rhombohedral Co2Ni4Al9 (space group R3) by HSE06 → N(E) within ~0.4 eV of E_F 0.300 states/eV per atom
tetragonal Yb2Pd2In (space group P4/mbm) by r²SCAN (remark: doubtful: the average over energy may be far from the value at the Fermi level itself, and can even change the other way) → N(E) within ~0.4 eV of E_F 4.942 states/eV per atom
trigonal ordered NbMoS3.5Se0.5 (space group P3m1) by GFN1-xTB (tight binding) (remark: doubtful: it relaxed to a cell whose proportions differ from the given one's by over 8%) → N(E) within ~0.4 eV of E_F 0.480 states/eV per atom
α-iron disilicide by WC → N(E) within ~0.4 eV of E_F 0.407 states/eV per atom
Cu3AlTe4 (space group P-43m), Sn substituting for Al, 1 in 4 by HSE06 → N(E) within ~0.4 eV of E_F 0.430 states/eV per atom
tetragonal Au2In (space group I4/mmm), nickel dopant on a gold site, 1 in 18 by optPBE-vdW → N(E) within ~0.4 eV of E_F 0.369 states/eV per atom
Ti6PtSn (space group Pm-3) by r²SCAN+SOC → N(E) within ~0.4 eV of E_F 1.061 states/eV per atom
orthorhombic W2Au10ZnPd3 (space group Amm2) by PBEsol → N(E) within ~0.4 eV of E_F 0.670 states/eV per atom, mixing enthalpy with respect to Fmmm WAu5Pd2 and Fmmm WAu5Zn2 -9.476 meV atom⁻¹
Ba2PdAg3Ga4 (space group P-4m2) by r²SCAN → N(E) within ~0.4 eV of E_F 0.537 states/eV per atom
L12 Pt3In (space group Pm-3m), Sb substituting for Pt, 1 in 24 by HSE06 → N(E) within ~0.4 eV of E_F 0.360 states/eV per atom
orthorhombic TaRuNiCu (space group Pmmm), palladium dopant on a copper site, 1 in 8 by vdW-DF-cx → N(E) within ~0.4 eV of E_F 0.309 states/eV per atom
cubic Nb3Cr (space group Fm-3m), manganese dopant on a chromium site, 1 in 8 by PBEsol → N(E) within ~0.4 eV of E_F 1.238 states/eV per atom
rhombohedral Mg4PtSi2 (space group R-3m), silver dopant on a platinum site, 1 in 4 by LDA → N(E) within ~0.4 eV of E_F 0.330 states/eV per atom
monoclinic LaPd4Zn8 (space group C2/m), nickel dopant on a zinc site (14-fold site), 1 in 16 by r²SCAN+rVV10 → N(E) within ~0.4 eV of E_F 0.420 states/eV per atom
monoclinic Y3Co2Al9 (space group C2/m), neutral cobalt on the yttrium site (17-fold site), 28-atom cell by PBEsol (remark: doubtful: it relaxed to a cell whose proportions differ from the given one's by over 8%) → N(E) within ~0.4 eV of E_F 0.581 states/eV per atom
orthorhombic NbMoB2 (space group Amm2), tantalum dopant on a niobium site, 1 in 7 by r²SCAN → N(E) within ~0.4 eV of E_F 0.360 states/eV per atom
tetragonal Hf3Rh4Pt (space group P4/mmm) by AM05 → N(E) within ~0.4 eV of E_F 0.421 states/eV per atom
TaNb2AlB8 (space group P6/mmm), S substituting for B (site 2 of 2), 1 in 32 by HSE03 → N(E) within ~0.4 eV of E_F 0.254 states/eV per atom
trigonal Zr4SnSe5Te5 (space group P3m1), neutral missing selenium atom (site 1 of 5), 45-atom cell by HISS → N(E) within ~0.4 eV of E_F 0.241 states/eV per atom
monoclinic CuIn4 (space group C2/m), neutral missing copper atom, 30-atom cell by HSE12s → N(E) within ~0.4 eV of E_F 0.373 states/eV per atom
hexagonal La10Ge3As3 (space group P-62m), lead dopant on a germanium site, 1 in 6 by PBEsol → N(E) within ~0.4 eV of E_F 1.011 states/eV per atom
cubic Laves phase TiCo2 by HSEsol → N(E) within ~0.4 eV of E_F 0.865 states/eV per atom
triclinic trizinc diantimonide (Zn3Sb2) (space group P-1), tellurium dopant on an antimony site (site 2 of 2), 1 in 12 by LDA → N(E) within ~0.4 eV of E_F 0.175 states/eV per atom
TaWMo5 (space group I4mm), neutral Ta-on-Mo antisite (site 5 of 5), 35-atom cell by r²SCAN+SOC → N(E) within ~0.4 eV of E_F 0.445 states/eV per atom